- H2ZnSO5 [P-1], -1.2% biaxial strain in the (100) plane: PBEsol electron band mass 0.49 m_e
- ordered Ga$_{0.75}$Al$_{0.25}$N [P3m1], (10$\bar{1}$0) in-plane biaxial strain of +1%: WC electron band mass 0.20 m_e
- tetragonal K$_2$SnCl$_6$, -1.5% strain applied along the [001] axis: PBE electron band mass 0.68 m_e
- MgCd2ZnSe4 [Cm]: r2SCAN electron band mass 0.14 m_e
- TlGaTeSe [Amm2]: PBE electron band mass 0.43 m_e
- SiPH$_6$F, 2D form: PBE+D3 electron band mass 0.46 m_e
- ordered MoS$_{1.5}$Se$_{0.5}$ [P$\bar{3}$m1], (0001) in-plane biaxial strain of +1%: GLLB-SC electron band mass 0.76 m_e
- ScBiFe$_2$O$_6$ [R3]: PBE (remark: doubtful) electron band mass 4.22 m_e
- NbOBrI, 2D form, under an in-plane biaxial strain of -0.75%: LAK electron band mass 0.58 m_e
- SrPbTi$_2$O$_6$ [Pmm2]: PBEsol (remark: doubtful) electron band mass 0.67 m_e
- Li$_2$ZrWO$_6$ [P4/m]: PBE+U (remark: doubtful) electron band mass 0.66 m_e
- Sc2InGaO6 [R3]: r2SCAN electron band mass 0.41 m_e
- ordered Ga$_{0.5}$Al$_{0.5}$As [Cm]: PBEsol electron band mass 0.09 m_e
- WMoTe4 [Pmma]: r2SCAN (remark: doubtful) electron band mass 0.97 m_e
- Ba$_3$HfZr$_2$O$_9$ [P4/mmm]: r2SCAN electron band mass 0.53 m_e
- Cs2S3 [Cmc21]: PBE electron band mass 0.71 m_e